Simulation summary

When a Zn atom (bonded to 5 O; to 4 O without the defect; 3.40 Å from the defect) at an O vacancy (charge +2; the missing O was bonded to 2 In and 1 Zn; nearest metals In at 2.2 Å, Zn at 2.4 Å, In at 2.4 Å, In at 3.1 Å and Zn at 3.2 Å) in a-InGaZnO (In:Ga:Zn = 2:1:1) is calculated with r2SCAN (remark: not checked against measurements; a learned potential made the glass; without the cell's charged background, about 0.2 eV higher per unit of positive charge; with the core hole its sign may differ), the initial-state ΔBE(Zn 1s) vs. the Zn mean in the defect-free film is 0.40 eV and the defect-induced initial-state shift in the Zn 1s binding energy of the same atom is 0.04 eV.
We ran optB88-vdW//rev-vdW-DF2 on adsorbed CH$_{2}$CCHCH on Ir(111) (remark: the same calculation in rev-vdW-DF2 missed its lab check) and found that its E$_{form}$ using CH$_{4}$ gas and H$_{2}$ gas as references is 3.22 eV.
We ran PBEsol ΔSCF on r2SCAN+rVV10 geometries on a C atom (bonded to 3 H and C; C-C 1.52 Å; one of 2 alike) of intact adsorbed GaEt3 on 0.5 ML O(3-fold hollow)/Mo(110)-(2×1) (at a coverage of 0.89/nm²) (remark: its lab check passed, but had no case like this; at best metastable, as a reacted form is lower) and found that its C 1s core-level binding energy (CLBE, Fermi-level reference, aligned to one measured peak) is 283.75 eV.
When Ge in an interstitial position (Ge$_\text{i}$) in sinoite (Si$_{2}$N$_{2}$O) (lowest-energy structure on the migration pathway) is calculated with PBEsol (remark: not checked against measurements), the minimum eigenvalue of the elastic dipole tensor P(q = +2), electron chemical potential at the VBM (positive for a defect that expands the host) is -5.5 eV, the P$_{2}$ (principal elastic dipole components ordered P$_{1}$ ≤ P$_{2}$ ≤ P$_{3}$, positive = expansive), q = +2, E$_{F}$ = E$_{VBM}$ is -3.0 eV and the largest principal elastic dipole component, q = +2, Fermi level referenced to and set at the VBM (positive sign for lattice dilation) is 2.0 eV.